Calculated properties

[r²SCAN+rVV10] otherwise clean Si(001)-2×1 under +3.0% in-plane strain, reaction Cl* + H* → HCl(g) (recombinative desorption) at neighbouring atoms of two dimers in one row (Si-Cl and Si-H), 2.51 nm² surface cell (remark: a bare dimer is flat rather than buckled in some state; on this stretched face a flat dimer may be lower; the saddle may be that of another motion): d(Cl–H) at the TS (bond formed) = 1.32 Å, d(Si–H) at the TS (bond cleaved) = 2.42 Å, d(Si–Cl) at the TS (bond cleaved) = 3.66 Å, lower-bound estimate of the transition structure's imaginary frequency = 24 cm-1
[B2GP-PLYP-D3(BJ)//ωB97X-D3(BJ)] gas-phase DI process e⁻ + Co(CO)₂(NO)(OH₂) → 2e⁻ + Co(CO)₂(OH₂)⁺ + NO (remark: not checked against measurements): 0 K thermochemical threshold energy = 7.59 eV
[HSE06 ΔSCF on r²SCAN+rVV10 geometries] (101) face of alpha-cristobalite SiO₂ carrying 4.9 hydroxyls per square nanometre as single silanols, C atom (bonded to 2 H, C and In; one of 3 alike) of intact adsorbed InEt3, coverage = 0.61/nm2 (remark: its lab check passed, but had no case like this): binding energy Eb of the carbon 1s level with respect to the vacuum level of the surface without adsorbates (calibrated to one measured line) = 288.76 eV
[LAK on r²SCAN geometries] a-GaZnO (Ga:Zn = 1:5), O atom (bonded to 4 Zn; 3.05 Å from the defect) at an O vacancy (charge 0; the missing O was bonded to 4 Zn; nearest metals Zn at 1.6 Å, Zn at 1.7 Å, Zn at 1.7 Å, Zn at 1.9 Å and Zn at 3.7 Å) (remark: such values missed their lab check; a learned potential made the glass): ¹⁷O C_Q = -1.82 MHz
[rev-vdW-DF2//r²SCAN+rVV10] clean Mo(110), reaction [C4H9O3P]H* + MoOCl4 → [C4H9O3P]MoOCl3* + HCl at a full inhibitor layer of butylphosphonic acid (bound by BuPO3H2 → PC4H10O3* + ½ H2; 5.9 per nm²), less one molecule per cell,, 1.54 nm² supercell (remark: not checked against measurements; from a constrained structure, not a true saddle; its electronic state is in doubt; the reference layer relaxed to a lower form): ΔE‡ relative to the separated reactants = 1.28 eV
[r²SCAN on r²SCAN+rVV10 geometries] bare amorphous InGaZnO4, surface Zn atom (bonded to 3 O, and to Cl of the adsorbate; 1.6 Å below the adsorbate-free surface's top heavy atom) beside intact adsorbed ZnCl2, coverage 0.86 per nm² (remark: one small patch, and a learned potential made the glass): atoms-in-molecules (AIM) charge on Zn in the ground state = 1.25 e, Bader atomic charge q(Zn) in the core-hole final state, hole charge counted = 1.83 e
[transition-state theory on HSE06-D3(BJ)//r²SCAN+rVV10] amorphous Si₂N₂O substrate exposing 1.7 NH₂, 3.4 OH and 3.4 NH sites per square nanometer, reaction NH2* + BuSH → SBu* + NH3 (BuSH = butanethiol), at a gas pressure of 10 Pa, in a 1.18 nm² simulation cell (remark: r2SCAN+rVV10 missed its lab check on sticking probabilities; its edge-sharing tetrahedra may be unusually reactive; one patch of a glass that a learned potential made; the slab has a lower form): Arrhenius activation energy of the reaction from the adsorbed state at 250 °C = 1.21 eV, log10 of the surface reaction rate constant relative to the adsorbed state, k in s⁻¹, T = 250 °C = -0.2, log10 of the rate constant of the reverse reaction in s⁻¹ at 250 °C = 3.0, log10 of the reactive sticking probability at 250 °C = -10.5
[scalar-relativistic LDA] neutral Sb atom interacting with a neutral Bi atom in vacuum, lowest electronic state obtained, classical binary collision, repulsive part of the potential only, energy in the centre-of-mass frame (remark: not checked against measurements): transport cross section at 100 eV = 6.02 Å², transport cross section at 300 eV = 3.99 Å², transport cross section at 1000 eV = 2.34 Å², transport cross section at 3000 eV = 1.30 Å²
[HISS] N dangling bond (back-bonded to two Ga and one Al) near the Al₂O₃/Al₀.₂₅Ga₀.₇₅N(0001) interface, 1.1 Å into the Al0.25Ga0.75N from interface 2, the N face, (000-1), of Al0.25Ga0.75N against Al2O3, total charge +1, reaction: among the atoms of N-H + H on an anion, a step that breaks N-H and O-H and forms N-H and O-H (remark: one path at one site in one model; not checked against measurements): ΔE = E_final − E_initial = 0.00 eV
[ωB97M-V//ωB97X-D3(BJ)] gaseous MoBr3⁺, cation of: molybdenum tribromide: GS spin multiplicity = 3
[r2SCAN meta-GGA] amorphous In-Ga-Zn oxide (In:Ga:Zn = 2:1:3), O atom (bonded to 1 In and 3 Zn; 3.74 Å from the defect) at interstitial H (charge -1; as a hydroxyl; nearest metals In at 2.5 Å, Zn at 2.7 Å, In at 2.8 Å, In at 2.8 Å and In at 3.1 Å) (remark: such values missed their lab check; a learned potential made the glass; it may ionize in a larger cell; metals trap two of the electrons, and in HSE06 such forms are almost never as stable as charge +1; includes a lasting rearrangement of the glass; the sign means little, as η is near 1): ¹⁷O C_Q = 2.06 MHz, electric field gradient asymmetry parameter = 0.95
[one-shot HSE06 on r²SCAN+rVV10 orbitals and geometries] freestanding ZrO₂ membrane with (001) faces and 6 cation layers, derived from the polar oIII polymorph (Pca2_1), polar axis ∥ c, 1×2 cell (53 Å²), OH⁻ adsorption on the (+) face and H⁺ adsorption on the (−) face, 1 each per cell (remark: not checked against measurements; sensitive to the arrangement of H; the k-mesh can miss a band edge): electron affinity (EA) based on the bulk conduction band edge, on the face with positive polarisation charge = 3.37 eV, electron affinity from the bulk CBM at the negative polar surface = 2.15 eV